| crystal | system | functional | remark | quadrupole coupling C_Q of ⁷¹Ga [MHz] | field-gradient asymmetry η |
|---|---|---|---|---|---|
| a-InGaO (In:Ga = 1:5) | Ga atom (bonded to 4 O; 3.62 Å from the defect) at an O vacancy (charge +2; the missing O was bonded to 3 Ga; nearest metals Ga at 2.0 Å, Ga at 2.0 Å, Ga at 2.3 Å, Ga at 2.8 Å and Ga at 3.0 Å) | DFT-r2SCAN | such values missed their lab check; a learned potential made the glass | 17.6 | 0.07 |